Calculated properties

| Compound | Space group | System | Functional | Remark | Result |
|---|---|---|---|---|---|
| α-quartz SiO2(0001) with 9.7 geminal silanols per nm² | - | etch step (*O)2SiF2 + CF4(g) → (*O)SiF3 + *OCF3 (CF4 breaking the Si-O back bond), 1.44 nm² cell | transition-state theory on HSE06-D3(BJ)//r2SCAN+rVV10 with a ωB97M-V cluster correction | r2SCAN+rVV10 missed its lab check on barriers; a lower path may exist | base-10 logarithm of the reaction rate in s⁻¹ per unoccupied site, starting from the gaseous reactant at 1 Torr and 25 °C -74.7; base-10 logarithm of the reaction rate in s⁻¹ per unoccupied site, starting from the gaseous reactant at 1 Torr and 250 °C -42.2; base-10 logarithm of the reaction rate in s⁻¹ per unoccupied site, starting from the gaseous reactant at 1 Torr and 600 °C -24.8; base-10 logarithm of the first-order rate constant in s⁻¹ for reaction of the adsorbed reactant at 25 °C -66.4 |
| the reaction CCCHCHCC* → CHCHCC* + C2* on Si/Ti-terminated C54-TiSi2(131) (axes a < b < c) | - | - | harmonic transition-state theory on optB88-vdW//rev-vdW-DF2 | the same calculation in rev-vdW-DF2 missed its lab check on barriers; the saddle has no imaginary mode on a rigid slab; a much lower path may exist; the saddle is mainly another motion than the bond's breaking | log10 of the forward rate constant in s⁻¹ at 200 °C -4.5; log10 of the forward rate constant in s⁻¹ at 300 °C -1.3; log10 of the forward rate constant in s⁻¹ at 400 °C 0.9; base-10 logarithm of the per-site reverse rate constant in s⁻¹ at 300 °C and unit coverages -1.1 |
| clean W(110) | - | C atom (bonded to O and 2 C, and to W of the surface) of intact adsorbed acetylacetone (enol), coverage 0.88 per nm² | r2SCAN on r2SCAN+rVV10 geometries | - | initial-state Bader charge of C (no core hole) 0.31 e; final-state partial charge on C from Bader analysis, including the charge of the core hole -0.68 e; increase in the adsorbate's Bader electron population with the core hole (an overestimate of the charge transfer) 0.82 |
| monoclinic HfO2 | - | B interstitial defect, net spin 0 μB at charge +1 and 1 μB at charge 0 | HISS | one charge is never the lowest (negative U); such values missed their lab check | Franck-Condon photoionization energy for electron release from charge 0 2.47 eV |
| SiC | #216 | cleavage fracture on (111) planes, cut between atomic planes 1.89 Å apart, with Si outermost on one side and C on the other | r²SCAN | on a k-mesh that may miss the band edges | calculated bandgap at a rigid opening displacement of 0.15 Å 1.57 eV; calculated bandgap at a rigid opening displacement of 0.3 Å 1.27 eV; calculated bandgap at a rigid opening displacement of 0.45 Å 0.98 eV; calculated bandgap at a rigid opening displacement of 0.51 Å 0.88 eV; calculated bandgap at a rigid opening displacement of 0.6 Å 0.76 eV; calculated bandgap at a rigid opening displacement of 0.8 Å 0.55 eV |
| otherwise clean Si(001)-(2×1) surface | - | reaction AsH* → As* + H* (decomposition of an adsorbed fragment; the group's H moves to a surface Si atom that is three or more bonds from its site) bridging neighbouring atoms of two dimers in one row (Si and Si), 2.36 nm² cell | r2SCAN+rVV10 | the reference surface relaxed to a lower form | ΔE_ZPE of activation -0.11 eV |
| clean NiAl(110) | - | O atom (bonded to C; O-C 1.17 Å) of intact adsorbed Co(CO)3(NO), coverage 1.08 per nm² | r2SCAN ΔSCF on r2SCAN+rVV10 geometries | not checked against measurements | O 1s XPS chemical shift referenced to O bonded to C in the free Co(CO)3(NO) molecule after addition of the adsorbate-free surface's work function -3.90 eV; O 1s XPS shift due to initial-state effects, relative to C-bound O in Co(CO)3(NO) vapor, after adding the work function of the surface without adsorbate -0.91 eV; screening term in ΔEB(O 1s) relative to C-bound O in Co(CO)3(NO)(g), with the adsorbate-free work function φ added to the Fermi-referenced EB -2.99 eV |
| NH3 on clean tetragonal SrTiO3(001) with an outermost SrO layer | - | coverage 0.83 per nm², intact | RPBE-D3//r2SCAN+rVV10 | the real surface's reconstruction is left out | adsorption energy E_ads (negative = exothermic) -0.63 eV |
| amorphous Al2O3 with 7.2 OH/nm² | - | reaction Mo(cht)(CO)3 → Mo(cht)(CO)2* + CO (Mo(cht)(CO)3 = tricarbonyl(cycloheptatriene)molybdenum) at a full inhibitor layer of aniline (bound by aniline + OH* → C6H6N* + H2O; 4.5 per nm²), 1.11 nm² cell, gas at 10 Pa | transition-state theory on optB88-vdW//r2SCAN+rVV10 | not checked against measurements; a structure isn't fully relaxed; from a constrained structure, not a true saddle; one patch of a glass that a learned potential made; other bonds change too; the final products' energy is unknown; the slab has a lower form; with estimated vibrations | log10 of the net rate per site in s⁻¹ at 150 °C, ignoring competing reactions -100.1; log10 of the net rate per site in s⁻¹ at 250 °C, ignoring competing reactions -81.4; log10 of the net rate per site in s⁻¹ at 350 °C, ignoring competing reactions -68.7 |
| CCHNC* fragmentation step giving CHC* + CN* on an Ni(111) slab | - | - | optB88-vdW//rev-vdW-DF2 | the same calculation in rev-vdW-DF2 missed its lab check | intrinsic activation energy of the surface step, from the adsorbed reactant 1.10 eV |
| Σ57 (445)[1-10] symmetric tilt grain boundary in bcc Mo | - | - | PBEsol + Landauer transport | the same calculation in r2SCAN missed its lab check | RA product 0.696 fΩ m²; 1 − T̄ (T̄ = mean electron transmission probability) 46.5 %; ballistic Landauer conductance per unit area 0.6682 ×10¹⁵ S/m² |
| two-atom system of uncharged B and Mg in free space | - | lowest electronic state found, head-on collision, by centre-of-mass energy | scalar-relativistic PBE0 | not checked against measurements | turning-point distance for a collision energy of 1000 eV 0.2473 angstrom; turning-point distance for a collision energy of 3000 eV 0.133 angstrom |
| gaseous TaMeCl | - | name: chloro(methyl)tantalum | ωB97M-V without VV10//ωB97X-D3(BJ) | a ground state's spin is unsure | dipole moment μ 1.90 D |
| gas-phase reaction NI3 → NI2 + I | - | - | ωB97M(2)//PBE0-D3(BJ) | not checked against measurements | BDE at 298 K 104.5 kJ/mol |
| formation of SiH3(OH) and SiF(OH)2(CH2Cl) from HF and Si(OH)2(CH2Cl)(OSiH3) in aqueous solution | - | undissociated molecules at 1 mol/L in pure water, no explicit solvent | ωB97M-V/SMD//B3LYP-D4 | checked against only a few measurements; the continuum hydrates HF too weakly | change in Gibbs energy on reaction at 25 °C -27.4 kJ/mol; ΔE_rxn (electronic) -21.0 kJ/mol |
| one carbon atom introduced into the amorphous TaN structure | - | mean over cells, without zero-point energy | PBEsol on rescaled r2SCAN geometries | not checked against measurements; a most stable site has a host atom moved to another place, and a lower one may have been missed; a learned potential made the glass | solution energy at the most stable site (per atom, from diamond) -0.41 eV |
| monoclinic Ga2O3 | - | W interstitial defect | r2SCAN with HSE06 band edges | a lower state may be missing; an unsure finite-size correction | 0–0 transition energy for hole capture starting from charge state +4 2.15 eV; relaxation energy for hole capture in charge state +4 0.91 eV; mean energy of the phonons coupled to hole capture by a centre of charge +4 76 meV; lower limit of the Huang-Rhys parameter for hole capture at q = +4 11.8; classical barrier ΔEb for non-radiative hole capture in the +4 charge state 0.43 eV; full width at half maximum of the emission band at 300 K for hole capture at charge +4 0.65 eV |
| isomerization of the cyclic adsorbate cyclo[CCCHCHCH]* to ring-opened CCHCHCHC* on Rh(211) | - | - | optB88-vdW//rev-vdW-DF2 | the same calculation in rev-vdW-DF2 missed its lab check | intrinsic activation energy of the surface step, from the adsorbed reactant 0.48 eV |
| wz-AlN:Mg,Ge with 8.33% Mg and 8.33% Ge as percentages of all cation sites | - | stress-free, one quasi-random Al40Mg4Ge4N48 cell, single domain | GGA-PBEsol | not checked against measurements | C11 355 GPa; C12 130 GPa; C13 102 GPa; C33 331 GPa; C44 104 GPa |
| (110) NaCl surface | #225 | 15.8 Å slab, with a stepped cut in a cell of 5.60 × 7.92 Å, for the Na atom 0.17 Å below the outermost atom | r²SCAN | - | partial charge from Bader analysis 0.89 e; minimum Na-Cl distance 2.672 angstrom |
| aqueous conversion of [Cu(H2NSO3)(H2O)3] (roughly tetrahedral, singlet, ligand bound by 1 amide N) to [Cu(H2NSO3)(H2O)] (linear, singlet, ligand bound by 1 amide N) | - | balanced by liquid water; ligand, in any protonation state: sulfamate | LC-ωPBE-D3(BJ)/SMD//B3LYP-D4 with no outer waters | not checked against measurements | Gibbs energy change under standard-state conditions at 25 °C -11.4 kJ/mol |
| two-atom system of uncharged B and I in free space | - | lowest electronic state found | scalar-relativistic r2SCAN | the basis may hold a barely bound electron too tightly | E(HOMO) at a distance of 0.15 Å -0.84 eV |
| amorphous Si3N4 with 4.3 NH2 and 4.3 NH per nm², carrying the product of N-H* + Ru(EtCp)(dmpd) → N-Ru(EtCp)* + Hdmpd | - | reaction Ru(EtCp)* + H2 → RuH(EtCp)* + H* (with that H on an atom that held the fragment), 1.16 nm² cell | rev-vdW-DF2//r2SCAN+rVV10 | not checked against measurements; a higher saddle may lie on the way; an unconfirmed saddle; includes a rearrangement of the surface; its edge-sharing tetrahedra may be unusually reactive; one patch of a glass that a learned potential made; the precursor's own reaction is doubtful; the reference surface relaxed to a lower form; the slab has a lower form | activation energy Ea referenced to the adsorbed state 0.97 eV |
| an isolated pair of neutral Fe and Ir atoms | - | lowest electronic state found, spin-unrestricted | scalar-relativistic r2SCAN | - | number of excess majority-spin electrons at a distance of 0.7 Å 3; number of excess majority-spin electrons at a distance of 0.8 Å 3; number of excess majority-spin electrons at a distance of 0.9 Å 3; number of excess majority-spin electrons at a distance of 1 Å 3; number of excess majority-spin electrons at a distance of 1.1 Å 1; number of excess majority-spin electrons at a distance of 1.2 Å 1 |